Relaxed structures from a DFT study of a Ga dangling bond (backed by three N) near the interface of SiO2 on the polar faces of GaN

They can include metastable forms and reference structures, such as a clean host or a free molecule. Learned potentials proposed many of the starting structures, and made any amorphous part.

A reaction's end (FGa79H7N75O74Si33), relaxed in r2SCAN:
269
Lattice="11.4786 0 0 -0.4415 11.4701 0 0.483 -0.349 25.1699" pbc="T T T"
N 2.294 8.876 0.431
N 8.453 7.235 0.512
N 4.588 11.139 0.592
N 9.371 4.213 0.694
N 6.242 4.913 0.739
N 3.215 5.765 0.713
N 0.107 6.51 0.709
N 5.406 8.04 0.68
N 1.881 0.491 0.844
N 1.003 3.503 0.842
N 10.704 9.594 0.819
N 7.716 10.38 0.828
N 10.307 1.219 0.898
N 7.187 1.956 0.885
N 4.101 2.758 0.958
Ga 10.246 7.766 1.249
Ga 4.066 9.376 1.209
Ga 3.715 0.915 1.334
Ga 8.006 5.463 1.263
Ga 1.87 7.09 1.258
Ga 7.191 8.578 1.321
Ga 1.022 10.12 1.314
Ga 6.752 0.142 1.369
Ga 8.967 2.462 1.425
Ga 2.754 4.03 1.435
Ga 11.112 4.77 1.355
Ga 4.989 6.233 1.367
Ga 0.556 1.738 1.489
Ga 5.872 3.218 1.516
Ga 9.446 10.919 1.482
N 1.886 7.079 3.241
N 10.24 7.81 3.238
N 4.08 9.351 3.212
N 6.74 0.156 3.33
N 3.673 0.928 3.317
N 11.135 4.759 3.313
N 8.047 5.531 3.252
N 4.973 6.29 3.31
N 7.177 8.57 3.272
N 1.014 10.104 3.275
N 0.574 1.717 3.408
N 8.939 2.475 3.377
N 5.858 3.228 3.43
N 2.757 4.015 3.369
N 9.406 10.881 3.405
Ga 1.906 0.416 3.945
Ga 3.202 5.81 3.949
Ga 0.109 6.558 3.898
Ga 8.495 7.297 3.93
Ga 5.401 8.083 3.916
Ga 2.338 8.845 3.924
Ga 10.73 9.576 3.935
Ga 4.534 11.114 3.948
Ga 10.277 1.209 4.005
Ga 7.179 1.935 3.999
Ga 4.076 2.715 3.994
Ga 0.987 3.513 3.992
Ga 9.364 4.277 3.955
Ga 6.304 5.033 3.976
Ga 7.621 10.351 3.956
N 1.892 0.425 5.895
N 10.274 1.207 5.947
N 7.161 1.952 5.936
N 4.072 2.732 5.946
N 0.986 3.503 5.925
N 9.36 4.285 5.907
N 6.291 5.041 5.925
N 3.211 5.806 5.902
N 0.113 6.56 5.87
N 8.492 7.316 5.893
N 5.411 8.084 5.891
N 2.34 8.852 5.889
N 10.735 9.597 5.888
N 7.616 10.361 5.909
N 4.534 11.125 5.915
Ga 3.645 0.932 6.547
Ga 0.584 1.706 6.543
Ga 8.927 2.491 6.524
Ga 2.744 4.03 6.546
Ga 11.135 4.775 6.53
Ga 1.879 7.069 6.523
Ga 10.258 7.828 6.527
Ga 1.013 10.124 6.537
Ga 9.394 10.865 6.514
Ga 6.742 0.167 6.562
Ga 5.852 3.255 6.556
Ga 8.042 5.548 6.585
Ga 4.971 6.307 6.572
Ga 7.173 8.587 6.558
Ga 4.101 9.347 6.564
N 8.907 2.495 8.449
N 6.75 0.18 8.522
N 3.644 0.945 8.502
N 0.599 1.696 8.496
N 5.845 3.271 8.508
N 2.719 4.045 8.486
N 11.13 4.758 8.476
N 8.024 5.551 8.548
N 4.973 6.305 8.545
N 1.882 7.072 8.473
N 10.246 7.848 8.479
N 7.172 8.6 8.522
N 4.111 9.352 8.544
N 1.028 10.146 8.499
N 9.404 10.869 8.454
Ga 10.255 1.22 8.995
Ga 7.162 1.987 9.137
Ga 4.052 2.769 9.064
Ga 9.36 4.254 9.123
Ga 0.095 6.557 9.057
Ga 2.314 8.846 9.114
Ga 10.745 9.627 9.124
Ga 4.538 11.169 9.126
Ga 1.907 0.437 9.207
Ga 0.973 3.487 9.152
Ga 3.201 5.8 9.173
Ga 8.491 7.333 9.184
Ga 5.442 8.064 9.207
Ga 7.66 10.381 9.156
Ga 6.267 5.026 9.252
N 10.224 1.249 10.873
N 4 2.814 10.95
N 0.083 6.564 10.965
N 7.126 1.995 11.092
N 0.92 3.441 11.133
N 9.344 4.233 11.052
N 3.187 5.808 11.124
N 8.478 7.338 11.144
N 2.335 8.844 11.081
N 10.812 9.649 11.074
N 7.727 10.408 11.107
N 4.527 11.184 11.116
N 5.446 8.084 11.227
N 1.948 0.451 11.281
N 6.234 5.011 11.283
Ga 4.1 9.379 11.485
Ga 11.097 4.788 11.625
Ga 1.832 7.054 11.608
Ga 10.276 7.858 11.636
Ga 9.532 10.967 11.627
Ga 6.796 0.197 11.712
Ga 3.759 1.099 11.745
Ga 0.44 1.608 11.659
Ga 8.922 2.452 11.688
Ga 5.731 3.168 11.738
Ga 2.695 4.013 11.788
Ga 8.063 5.519 11.773
Ga 7.241 8.659 11.881
Ga 1.057 10.107 11.916
Ga 4.905 6.303 11.976
O 11.003 0.289 13.138
O 4.886 2.081 13.207
H 2.667 3.979 13.314
O 9.034 1.981 13.442
O 11.141 5.227 13.416
F 10.48 8.136 13.383
O 6.667 -0.063 13.466
O 8.462 5.365 13.515
O 1.419 6.958 13.466
H 0.705 6.215 13.583
O 1.558 9.676 13.63
H 0.967 7.788 13.726
O 7.266 8.96 13.671
O 4.768 6.316 13.798
Si 9.892 0.873 14.246
Si 9.816 5.308 14.361
Si 7.059 10.393 14.397
O 8.527 11.082 14.711
Si 4.967 2.452 14.815
O 6.134 3.602 14.89
O 3.559 10.703 14.941
O 3.303 8.124 14.979
Si 2.46 9.506 14.956
Si 3.969 6.657 15.165
O 3.502 2.96 15.282
O 9.878 3.983 15.265
O 2.809 5.515 15.416
O 9.894 6.562 15.398
O 10.701 1.523 15.489
O 6.113 10.295 15.727
O 5.402 1.238 15.777
O 0.935 3.525 15.756
Si 2.474 4.021 15.955
Si 4.738 11.116 15.99
Si 10.892 3.036 16.066
O 7.526 5.693 16.058
Si 6.862 4.201 16.221
O 1.558 9.548 16.281
O 4.879 6.73 16.546
Si 8.706 6.773 16.464
O 8.336 8.359 16.614
O 7.877 3.11 16.839
O 10.538 9.85 16.875
O 5.667 4.376 17.31
O 2.681 4.014 17.535
Si 9.065 9.533 17.481
Si 0.536 9.575 17.509
O 4.192 10.796 17.478
O 10.382 3.082 17.622
O 8.109 10.829 17.698
Si 5.334 5.867 17.866
O 9.211 6.344 17.942
Si 8.829 3.037 18.158
O 0.576 8.158 18.318
O 0.968 10.786 18.514
O 6.669 6.334 18.708
O 8.563 1.665 18.948
Si 2.783 4.818 18.914
O 4.107 5.761 18.911
Si 4.85 -0.22 19.02
Si 7.998 0.159 19.02
O 9.413 9.07 19.004
O 6.408 0.152 19.145
O 1.494 5.766 19.14
Si 8.193 5.86 19.107
O 8.398 4.246 19.165
O 4.006 1.141 19.295
Si 1.023 7.246 19.587
Si 1.189 -0.177 20.047
O 2.892 3.631 19.984
O 3.978 10.014 19.999
O 1.657 1.351 20.309
Si 3.127 2.072 20.301
O 2.295 7.965 20.279
Si 9.458 10.001 20.34
O 8.115 10.889 20.357
O 10.669 11.071 20.401
O 8.635 6.533 20.504
O 11.272 7.031 20.644
Si 2.846 9.33 20.948
O 1.619 10.379 21.051
Si 9.822 7.287 21.31
O 9.581 8.88 21.478
O 3.959 2.188 21.678
O 5.354 0.041 22.322
O 3.246 8.939 22.481
Si 4.842 1.477 22.806
O 9.7 6.731 22.856
O 5.749 8.966 23.391
O 4.914 4.47 23.509
O 11.08 4.575 23.54
O 1.11 7.666 23.506
O 6.056 2.244 23.57
O 9.768 2.236 23.616
O 8.364 4.421 23.622
O 2.325 5.067 23.553
O 1.125 1.213 23.723
O 6.989 6.576 23.652
O 7.791 -0.234 23.79
O 4.29 6.917 23.791
Si 2.277 8.719 23.782
O 8.344 8.65 23.804
Ga 5.606 10.703 23.766
O 9.919 10.67 23.811
Ga 0.753 5.913 23.917
Si 8.543 7.066 23.939
O 1.631 10.219 23.87
O 3.709 1.033 23.953
Si 9.79 3.777 24.039
Ga 6.605 4.016 23.958
Ga 10.859 0.911 24.092
Si 3.776 5.397 24.084
Si 5.745 7.569 24.078
Si 8.452 10.184 24.225
Si 2.311 0.296 24.253
H 7.64 1.577 25.029
H 1.497 3.106 24.988
H 11.134 9.363 24.972
H 4.66 2.441 25.113

A reaction's end (FGa79H7N75O74Si33), relaxed in HSE06:
269
Lattice="11.4786 0 0 -0.4415 11.4701 0 0.483 -0.349 25.1699" pbc="T T T"
N 2.322 8.861 0.434
N 8.476 7.218 0.514
N 4.616 11.129 0.603
N 9.404 4.197 0.697
N 6.27 4.895 0.739
N 3.246 5.747 0.711
N 0.138 6.491 0.719
N 5.431 8.03 0.685
N 1.034 3.481 0.848
N 10.73 9.576 0.825
N 1.91 0.471 0.852
N 10.335 1.202 0.903
N 7.22 1.94 0.893
N 7.742 10.37 0.854
N 4.136 2.736 0.963
Ga 4.093 9.364 1.211
Ga 3.742 0.897 1.343
Ga 8.036 5.445 1.26
Ga 1.902 7.075 1.257
Ga 10.275 7.748 1.252
Ga 7.219 8.563 1.323
Ga 1.05 10.098 1.313
Ga 6.779 0.13 1.381
Ga 9 2.446 1.429
Ga 2.788 4.009 1.428
Ga 11.145 4.751 1.359
Ga 5.021 6.218 1.361
Ga 0.584 1.717 1.493
Ga 5.906 3.201 1.517
Ga 9.479 10.903 1.489
N 8.089 5.508 3.248
N 1.925 7.059 3.238
N 10.276 7.788 3.239
N 4.118 9.329 3.21
N 6.782 0.134 3.339
N 3.708 0.901 3.321
N 11.174 4.736 3.316
N 5.016 6.269 3.301
N 7.219 8.548 3.274
N 1.048 10.078 3.274
N 0.609 1.69 3.413
N 8.982 2.45 3.379
N 5.903 3.205 3.429
N 2.796 3.992 3.362
N 9.447 10.858 3.411
Ga 1.939 0.387 3.945
Ga 3.245 5.788 3.931
Ga 0.148 6.537 3.891
Ga 8.534 7.271 3.932
Ga 5.443 8.062 3.909
Ga 2.377 8.826 3.919
Ga 10.767 9.551 3.938
Ga 4.575 11.089 3.943
Ga 10.314 1.182 4.015
Ga 7.226 1.913 4
Ga 4.118 2.691 3.979
Ga 1.028 3.486 3.985
Ga 9.401 4.251 3.954
Ga 6.348 5.012 3.967
Ga 7.666 10.327 3.961
N 1.93 0.386 5.897
N 7.222 1.924 5.936
N 4.126 2.699 5.926
N 1.034 3.471 5.918
N 9.403 4.25 5.903
N 6.346 5.015 5.913
N 3.266 5.783 5.878
N 0.16 6.536 5.862
N 8.539 7.282 5.896
N 5.463 8.06 5.879
N 2.385 8.833 5.883
N 10.776 9.564 5.89
N 7.673 10.33 5.915
N 4.587 11.093 5.904
N 10.318 1.171 5.96
Ga 3.693 0.896 6.513
Ga 0.627 1.672 6.538
Ga 8.983 2.462 6.543
Ga 5.909 3.227 6.53
Ga 2.802 4.005 6.506
Ga 11.177 4.748 6.505
Ga 5.028 6.284 6.549
Ga 1.934 7.045 6.496
Ga 10.303 7.799 6.532
Ga 1.046 10.085 6.548
Ga 9.448 10.828 6.54
Ga 6.797 0.137 6.551
Ga 8.094 5.513 6.593
Ga 7.223 8.556 6.557
Ga 4.151 9.317 6.551
N 2.798 4.019 8.44
N 11.177 4.731 8.44
N 1.954 7.048 8.435
N 6.812 0.147 8.505
N 3.695 0.898 8.458
N 0.649 1.66 8.496
N 8.981 2.461 8.479
N 5.911 3.238 8.472
N 5.046 6.282 8.513
N 10.296 7.802 8.483
N 7.231 8.567 8.518
N 4.17 9.318 8.527
N 1.048 10.091 8.522
N 9.471 10.818 8.49
N 8.086 5.504 8.561
Ga 10.31 1.167 9.026
Ga 4.122 2.719 8.993
Ga 0.173 6.519 9.012
Ga 7.216 1.953 9.12
Ga 1.04 3.486 9.067
Ga 3.276 5.78 9.119
Ga 2.376 8.815 9.1
Ga 4.596 11.137 9.094
Ga 1.97 0.384 9.162
Ga 9.436 4.228 9.162
Ga 6.314 4.99 9.234
Ga 8.539 7.294 9.191
Ga 5.503 8.033 9.199
Ga 10.778 9.547 9.206
Ga 7.712 10.346 9.163
N 10.321 1.183 10.931
N 4.095 2.734 10.869
N 0.223 6.522 10.891
N 1.022 3.461 11.016
N 7.186 1.961 11.065
N 9.444 4.214 11.117
N 3.285 5.785 11.062
N 8.504 7.293 11.145
N 2.41 8.833 11.061
N 7.774 10.383 11.102
N 4.579 11.161 11.064
N 1.998 0.404 11.246
N 6.254 4.967 11.249
N 5.507 8.062 11.225
N 10.817 9.491 11.215
Ga 0.583 1.665 11.42
Ga 4.17 9.365 11.459
Ga 2.826 3.978 11.608
Ga 1.933 7.034 11.565
Ga 6.843 0.168 11.693
Ga 3.814 1.053 11.71
Ga 8.984 2.416 11.687
Ga 5.788 3.123 11.707
Ga 11.204 4.838 11.697
Ga 10.334 7.624 11.702
Ga 9.562 10.895 11.737
Ga 8.071 5.471 11.778
Ga 7.293 8.645 11.888
Ga 1.096 10.044 11.905
Ga 4.957 6.285 11.981
O 10.394 6.28 13.065
O 4.866 2.07 13.188
H 2.92 3.805 13.153
O 10.714 0.052 13.333
F 1.623 6.939 13.331
O 8.857 1.931 13.415
H 1.507 4.135 13.408
O 0.666 4.633 13.409
O 6.103 11.252 13.403
O 8.083 5.312 13.578
O 1.476 9.727 13.628
H 0.922 5.547 13.692
O 7.413 8.988 13.682
O 4.688 6.415 13.794
Si 9.691 0.874 14.307
Si 9.478 5.681 14.279
Si 6.966 10.363 14.429
Si 4.881 2.419 14.807
O 5.955 3.642 14.934
O 8.259 11.221 14.948
O 10.051 4.371 15.042
Si 2.299 9.482 14.974
O 3.407 10.675 15.011
O 3.129 8.1 15.079
Si 3.854 6.661 15.163
O 3.404 2.883 15.297
O 2.757 5.439 15.345
O 9.473 6.9 15.338
O 10.502 1.74 15.417
O 5.351 1.186 15.723
O 5.939 10.178 15.681
O 0.903 3.506 15.831
Si 10.787 3.247 15.949
Si 2.436 3.987 15.997
Si 4.63 11.076 15.99
O 7.287 5.801 16.098
Si 6.692 4.278 16.233
O 1.36 9.586 16.271
Si 8.395 6.939 16.518
O 4.718 6.705 16.578
O 7.809 3.244 16.753
O 8.023 8.502 16.764
O 10.352 9.858 16.89
O 5.565 4.395 17.392
O 10.248 3.329 17.495
Si 0.361 9.593 17.508
Si 8.884 9.639 17.545
O 4.177 10.831 17.517
O 2.667 4.066 17.564
O 7.971 10.953 17.758
Si 5.204 5.893 17.914
O 9.034 6.455 17.92
Si 8.735 3.174 18.09
O 0.442 8.166 18.295
O 0.787 10.791 18.535
O 6.531 6.406 18.743
O 8.505 1.802 18.892
Si 4.799 -0.161 19.047
Si 2.691 4.844 18.962
O 4.007 5.793 18.991
Si 7.917 0.312 19.068
O 8.277 4.338 19.132
Si 8.063 5.945 19.113
O 9.283 9.194 19.057
O 6.329 0.299 19.23
O 1.391 5.788 19.159
O 3.901 1.169 19.289
Si 0.927 7.285 19.566
O 2.782 3.645 20.021
O 3.941 10.054 20.009
Si 1.108 -0.164 20.074
O 2.216 8.012 20.213
O 1.583 1.361 20.334
Si 3.047 2.087 20.322
Si 9.354 10.1 20.4
O 8.065 11.066 20.405
O 8.545 6.598 20.502
O 10.61 11.104 20.514
O 11.181 7.12 20.634
Si 2.799 9.344 20.921
O 1.582 10.398 21.041
Si 9.732 7.353 21.302
O 9.439 8.935 21.501
O 3.923 2.178 21.676
O 5.359 0.054 22.339
O 3.218 8.905 22.434
Si 4.83 1.486 22.8
O 9.661 6.757 22.833
O 5.726 8.969 23.405
O 4.95 4.508 23.488
O 11.08 4.6 23.538
O 1.129 7.653 23.53
O 9.809 2.237 23.618
O 6.039 2.261 23.557
O 8.384 4.415 23.636
O 2.353 5.054 23.562
O 1.142 1.182 23.741
O 6.986 6.57 23.659
O 7.806 -0.244 23.818
O 4.287 6.931 23.81
Si 2.306 8.697 23.776
Ga 5.62 10.71 23.773
O 9.924 10.652 23.838
Ga 0.784 5.9 23.927
O 8.313 8.64 23.853
O 1.682 10.203 23.877
O 3.718 1.04 23.962
Si 9.814 3.775 24.043
Ga 6.622 4.016 23.954
Si 8.537 7.057 23.95
Ga 10.875 0.893 24.097
Si 3.801 5.399 24.085
Si 5.752 7.571 24.086
Si 2.336 0.28 24.266
Si 8.46 10.173 24.257
H 7.677 1.556 25.039
H 1.526 3.077 24.996
H 11.158 9.346 24.98
H 4.704 2.404 25.119

A reaction's end (FGa79H7N75O74Si33), relaxed in HSE06:
269
Lattice="11.4786 0 0 -0.4415 11.4701 0 0.483 -0.349 25.1699" pbc="T T T"
N 2.303 8.878 0.444
N 8.46 7.239 0.517
N 4.594 11.142 0.606
N 9.379 4.217 0.704
N 6.247 4.914 0.746
N 3.223 5.765 0.72
N 0.117 6.511 0.722
N 5.413 8.042 0.693
N 10.711 9.596 0.828
N 7.72 10.38 0.844
N 1.89 0.491 0.854
N 10.312 1.222 0.907
N 7.193 1.958 0.897
N 1.01 3.504 0.852
N 4.107 2.756 0.967
Ga 4.073 9.378 1.218
Ga 3.721 0.916 1.346
Ga 8.011 5.466 1.264
Ga 1.879 7.092 1.265
Ga 10.255 7.769 1.255
Ga 7.198 8.578 1.326
Ga 1.029 10.12 1.319
Ga 6.758 0.145 1.379
Ga 8.973 2.465 1.432
Ga 2.762 4.03 1.44
Ga 11.12 4.772 1.363
Ga 4.996 6.234 1.373
Ga 0.562 1.739 1.493
Ga 5.877 3.219 1.523
Ga 9.454 10.921 1.487
N 1.893 7.081 3.247
N 10.246 7.811 3.242
N 4.086 9.352 3.219
N 6.746 0.158 3.338
N 3.679 0.929 3.325
N 11.141 4.761 3.319
N 8.052 5.534 3.254
N 4.979 6.292 3.314
N 7.183 8.571 3.276
N 1.02 10.104 3.28
N 0.58 1.718 3.411
N 8.944 2.477 3.382
N 5.864 3.23 3.435
N 2.763 4.017 3.373
N 9.412 10.882 3.409
Ga 1.911 0.417 3.947
Ga 0.115 6.56 3.899
Ga 8.501 7.298 3.931
Ga 5.407 8.084 3.919
Ga 2.344 8.846 3.927
Ga 10.736 9.577 3.936
Ga 10.283 1.21 4.006
Ga 7.184 1.937 4.001
Ga 4.081 2.717 3.997
Ga 0.993 3.513 3.993
Ga 9.369 4.279 3.957
Ga 6.31 5.035 3.976
Ga 3.208 5.811 3.951
Ga 7.628 10.352 3.958
Ga 4.539 11.115 3.952
N 1.896 0.426 5.896
N 10.279 1.208 5.947
N 7.166 1.954 5.936
N 4.077 2.733 5.947
N 0.99 3.504 5.924
N 9.364 4.287 5.906
N 6.296 5.042 5.923
N 3.216 5.807 5.902
N 0.118 6.561 5.871
N 8.497 7.317 5.892
N 5.416 8.085 5.892
N 2.345 8.853 5.89
N 10.74 9.597 5.887
N 7.621 10.362 5.909
N 4.538 11.125 5.917
Ga 3.648 0.933 6.543
Ga 0.589 1.707 6.54
Ga 8.932 2.494 6.52
Ga 2.748 4.031 6.543
Ga 11.14 4.776 6.527
Ga 1.884 7.07 6.521
Ga 10.263 7.829 6.525
Ga 1.017 10.125 6.534
Ga 9.399 10.866 6.51
Ga 6.748 0.169 6.557
Ga 5.856 3.257 6.552
Ga 8.046 5.55 6.583
Ga 4.976 6.308 6.569
Ga 7.178 8.588 6.555
Ga 4.105 9.347 6.562
N 8.911 2.497 8.444
N 9.408 10.87 8.448
N 6.754 0.182 8.515
N 3.646 0.946 8.497
N 0.603 1.698 8.492
N 5.848 3.274 8.503
N 2.722 4.046 8.482
N 11.133 4.759 8.471
N 8.026 5.552 8.544
N 4.977 6.305 8.539
N 1.885 7.073 8.47
N 10.25 7.849 8.475
N 7.176 8.601 8.517
N 4.114 9.352 8.542
N 1.03 10.146 8.493
Ga 10.259 1.221 8.985
Ga 7.165 1.988 9.127
Ga 4.055 2.769 9.053
Ga 0.975 3.489 9.146
Ga 9.363 4.257 9.116
Ga 0.097 6.557 9.05
Ga 2.315 8.847 9.107
Ga 10.749 9.628 9.117
Ga 7.663 10.382 9.146
Ga 4.542 11.172 9.115
Ga 1.91 0.436 9.2
Ga 6.27 5.028 9.246
Ga 3.205 5.8 9.164
Ga 8.493 7.333 9.177
Ga 5.447 8.062 9.197
N 10.228 1.251 10.861
N 4.003 2.812 10.938
N 9.345 4.236 11.043
N 0.084 6.564 10.956
N 7.127 1.997 11.079
N 0.918 3.442 11.126
N 3.19 5.809 11.113
N 8.479 7.339 11.136
N 2.337 8.845 11.073
N 10.817 9.651 11.067
N 7.731 10.412 11.096
N 4.528 11.185 11.102
N 5.447 8.085 11.214
N 1.951 0.451 11.273
N 6.232 5.012 11.278
Ga 4.103 9.38 11.456
Ga 0.443 1.609 11.643
Ga 11.095 4.791 11.621
Ga 1.833 7.053 11.591
Ga 10.277 7.859 11.626
Ga 9.536 10.971 11.611
Ga 6.797 0.199 11.695
Ga 3.76 1.1 11.727
Ga 8.924 2.453 11.671
Ga 5.731 3.168 11.724
Ga 2.696 4.012 11.771
Ga 8.064 5.52 11.766
Ga 7.241 8.663 11.867
Ga 1.061 10.107 11.91
Ga 4.903 6.306 11.97
O 11.001 0.301 13.12
O 4.876 2.094 13.197
H 2.675 3.968 13.3
O 6.661 -0.054 13.447
O 9.043 1.989 13.423
O 11.125 5.244 13.407
O 1.416 6.96 13.445
F 10.466 8.14 13.37
O 8.456 5.358 13.508
H 0.695 6.239 13.571
O 1.563 9.661 13.626
H 1.006 7.804 13.715
O 7.254 8.977 13.653
O 4.744 6.347 13.792
Si 9.891 0.88 14.226
Si 9.806 5.309 14.356
Si 7.053 10.408 14.377
O 8.521 11.094 14.683
Si 4.95 2.449 14.807
O 6.112 3.598 14.902
O 3.554 10.68 14.95
O 3.263 8.108 15.018
Si 2.444 9.499 14.967
Si 3.951 6.65 15.168
O 3.485 2.95 15.278
O 9.882 3.986 15.26
O 2.801 5.498 15.401
O 9.867 6.558 15.397
O 10.696 1.524 15.473
O 6.113 10.308 15.709
O 5.378 1.23 15.761
O 0.927 3.514 15.762
Si 2.463 4.013 15.952
Si 4.734 11.11 15.985
Si 10.884 3.03 16.06
O 7.504 5.686 16.06
Si 6.845 4.195 16.228
O 1.531 9.569 16.28
O 4.862 6.706 16.548
Si 8.685 6.761 16.467
O 8.321 8.344 16.632
O 7.869 3.112 16.837
O 10.519 9.833 16.88
O 5.661 4.365 17.323
O 2.672 4.023 17.53
Si 9.051 9.52 17.491
Si 0.516 9.569 17.511
O 4.208 10.794 17.479
O 10.368 3.068 17.613
O 8.093 10.812 17.707
Si 5.322 5.854 17.871
O 9.191 6.324 17.94
Si 8.819 3.029 18.153
O 0.578 8.149 18.312
O 0.937 10.778 18.519
O 6.656 6.318 18.714
O 8.55 1.655 18.935
Si 2.774 4.809 18.916
O 4.098 5.749 18.918
Si 4.85 -0.232 19.024
Si 7.991 0.151 19.023
O 9.412 9.072 19.012
Si 8.18 5.843 19.108
O 6.405 0.139 19.164
O 8.391 4.232 19.166
O 1.486 5.757 19.151
O 4.003 1.124 19.298
Si 1.014 7.239 19.585
O 2.883 3.612 19.973
O 3.973 10.001 19.996
Si 1.182 -0.188 20.052
O 1.658 1.336 20.312
Si 3.125 2.058 20.299
O 2.284 7.956 20.276
Si 9.452 9.999 20.346
O 8.118 10.894 20.36
O 10.668 11.06 20.425
O 8.629 6.519 20.499
O 11.258 7.035 20.637
Si 2.842 9.317 20.945
O 1.619 10.367 21.044
Si 9.808 7.282 21.304
O 9.558 8.871 21.477
O 3.96 2.182 21.673
O 5.359 0.052 22.345
O 3.241 8.925 22.475
Si 4.839 1.486 22.811
O 9.683 6.735 22.851
O 5.744 8.973 23.413
O 4.931 4.502 23.507
O 1.123 7.667 23.53
O 9.787 2.249 23.625
O 6.042 2.262 23.575
O 8.369 4.425 23.64
O 11.079 4.595 23.554
O 2.339 5.071 23.566
O 1.129 1.202 23.744
O 6.989 6.585 23.665
O 7.795 -0.231 23.816
O 4.289 6.933 23.813
Si 2.293 8.716 23.791
O 8.341 8.655 23.82
Ga 5.612 10.711 23.782
O 9.916 10.673 23.835
Ga 0.77 5.914 23.931
Si 8.543 7.071 23.945
O 1.661 10.22 23.88
O 3.709 1.047 23.959
Ga 6.609 4.024 23.963
Ga 10.861 0.913 24.102
Si 9.798 3.787 24.05
Si 3.787 5.408 24.094
Si 5.749 7.576 24.094
Si 8.453 10.185 24.246
Si 2.321 0.296 24.266
H 7.646 1.576 25.043
H 1.504 3.105 25
H 11.14 9.367 24.983
H 4.668 2.43 25.122
